Task: estimate the r2SCAN+D3(BJ) result for WHf2SSe5 in Cm.
Answer: density of states within about 0.2 eV of the Fermi level 0.461 states/eV per atom

Q: What does SCAN+rVV10 give for PdAgF4 in C2/m?
A: The density of states within about 0.2 eV of the Fermi level is 0.374 states/eV per atom.